Calculations on a surface O atom (bonded to H and Si, and to Hf of the adsorbate; level with the adsorbate-free surface's top heavy atom) beside the adsorbed product of the step O-HfCl3* + H2O → O-HfCl2(OH)* + HCl (earlier: HfCl4 binds at O-H and loses Cl as HCl) on low-cristobalite SiO2 (101) facet terminated by single silanols at 4.9/nm² (coverage 0.61 per nm²) with r2SCAN+rVV10 (remark: the product may have lower forms) yield a bond length O-H of 0.97 Å, a bond length O-Si of 1.67 Å and a bond length O-Hf (to the adsorbate) of 2.32 Å.
Calculations on a surface O atom (bonded to H and 2 Hf, and to Hf of the adsorbate; 0.5 Å below the adsorbate-free surface's top heavy atom) beside reacted HfBr4 (split into Br3Hf (on Hf and O) and Br (on Hf)) on HfO2(-111) (monoclinic, hydroxylated, 2.3 terminal OH nm⁻² + 2.3 bridging OH nm⁻²) (coverage 0.76 per nm²) with r2SCAN+rVV10 (remark: other products may be lower) yield a bond length O-H of 0.97 Å, a shortest bond length O-Hf of 2.30 Å, a longest bond length O-Hf of 2.38 Å and a bond length O-Hf (to the adsorbate) of 2.24 Å.
With r2SCAN+rVV10, we obtain for a surface O atom (bonded to H and 2 Al, and to Ga of the adsorbate; donating 2 H bonds to O; 0.1 Å above the adsorbate-free surface's top heavy atom) beside intact adsorbed GaMe3 on hydroxylated α-Al2O3(0001), with 15.3 bridging OH per nm² (coverage 0.73 per nm²) a bond length O-H of 0.98 Å, a shortest bond length O-Al of 1.88 Å, a longest bond length O-Al of 2.09 Å, a bond length O-Ga (to the adsorbate) of 2.11 Å and a shortest hydrogen-bond length from H to its acceptor (donated to O) of 2.05 Å.
With r2SCAN+rVV10, we obtain for an O atom (bonded to H and C, and to Cu of the surface) of intact adsorbed ethylene glycol on pristine Cu(111) (coverage 1.14 per nm²) a bond length O-H of 0.97 Å, a bond length O-C of 1.44 Å, a bond length O-Cu (to the surface) of 2.14 Å and a height above the adsorbate-free surface's top heavy atom of 2.2 Å.
With r2SCAN+rVV10, we obtain for an O atom (bonded to H and C; donating an H bond to O) of gaseous trifluoroacetylacetone (enol) (Htfac) (isolated molecule) a bond length O-H of 1.02 Å, a bond length O-C of 1.31 Å and a hydrogen-bond length from H to its acceptor (donated to O) of 1.55 Å.
With r2SCAN+rVV10, we obtain for an O atom (bonded to H and C, and to Ir of the surface; donating an H bond to O) of intact adsorbed acetylacetone (enol) on Ir(111)-(2×2) with 0.25 ML of O in fcc sites (coverage 0.98 per nm²) (remark: a bond of the surface opens) a bond length O-H of 1.01 Å, a bond length O-C of 1.51 Å, a bond length O-Ir (to the surface) of 2.13 Å, a hydrogen-bond length from H to its acceptor (donated to O) of 1.62 Å and a height above the adsorbate-free surface's top heavy atom of 0.9 Å.
Calculations on an O atom (in a molecule with no bond to the surface; bonded to H and C; accepting an H bond from O, donating an H bond to O) of intact adsorbed iPrOH on OH/H-terminated Si(100)-(2×1) (one of each per dimer, all OH on the same side of the dimer row) (coverage 0.85 per nm²) with r2SCAN+rVV10 yield a bond length O-H of 0.98 Å, a bond length O-C of 1.44 Å, a hydrogen-bond length from H to its acceptor (accepted from O) of 1.64 Å, a hydrogen-bond length from H to its acceptor (donated to O) of 1.80 Å and a height above the adsorbate-free surface's top heavy atom of 1.4 Å.
Calculations on an O atom (bonded to H and C, and to Ga of the surface) of intact adsorbed EtOH on bare, unpassivated (110) GaAs (coverage 0.74 per nm²) with r2SCAN+rVV10 yield a bond length O-H of 0.98 Å, a bond length O-C of 1.45 Å, a bond length O-Ga (to the surface) of 2.08 Å and a height above the adsorbate-free surface's top heavy atom of 1.0 Å.
With r2SCAN+rVV10, we obtain for a surface O atom (bonded to H and Ga, and to Al of the adsorbate; donating an H bond to O; 0.2 Å below the adsorbate-free surface's top heavy atom) beside intact adsorbed AlEt3 on amorphous InGaZnO4 with 6.9 OH per nm² (coverage 0.86 per nm²) (remark: one small patch, and a learned potential made the glass; the surface is metastable, as it has a lower form; at best metastable, as a reacted form is lower) a bond length O-H of 0.99 Å, a bond length O-Ga of 1.83 Å, a bond length O-Al (to the adsorbate) of 1.90 Å and a hydrogen-bond length from H to its acceptor (donated to O) of 1.74 Å.
With r2SCAN+rVV10, we obtain for an O atom (bonded to H and C; donating an H bond to N) of intact adsorbed acetic acid on bare, unpassivated (10-10) GaN (coverage 1.01 per nm²) (remark: at best metastable, as a reacted form is lower) a bond length O-H of 0.98 Å, a bond length O-C of 1.40 Å, a hydrogen-bond length from H to its acceptor (donated to N) of 1.91 Å and a height above the adsorbate-free surface's top heavy atom of 1.9 Å.
Calculations on an O atom (bonded to H and C, and to W of the surface) of intact adsorbed acetic acid on pristine W(110) (coverage 0.88 per nm²) with r2SCAN+rVV10 (remark: at best metastable, as a reacted form is lower) yield a bond length O-H of 0.97 Å, a bond length O-C of 1.47 Å, a bond length O-W (to the surface) of 2.21 Å and a height above the adsorbate-free surface's top heavy atom of 2.2 Å.
Calculations on a surface O atom (bonded to H and 3 Mg, and to Hf of the adsorbate; 0.2 Å above the adsorbate-free surface's top heavy atom; one of 2 alike) beside the adsorbed product of the step O-H* + HfCl4 → O-HfCl3* + HCl on MgO with a hydroxylated (111) face carrying bridging OH at an areal density of 13.1 nm⁻² (coverage 1.09 per nm²) with r2SCAN+rVV10 (remark: the product may have lower forms) yield a bond length O-H of 0.97 Å, a shortest bond length O-Mg of 2.12 Å, a longest bond length O-Mg of 2.26 Å and a bond length O-Hf (to the adsorbate) of 2.25 Å.
With r2SCAN+rVV10, we obtain for a surface O atom (bonded to H and Sn, and to Hf of the adsorbate; 0.1 Å above the adsorbate-free surface's top heavy atom) beside the adsorbed product of the step O-H* + HfCl4 → O-HfCl3* + HCl on hydroxylated rutile SnO2(110), with 4.7 terminal OH and 4.7 bridging OH per nm² (coverage 0.78 per nm²) (remark: the product may have lower forms) a bond length O-H of 0.97 Å, a bond length O-Sn of 2.08 Å and a bond length O-Hf (to the adsorbate) of 2.15 Å.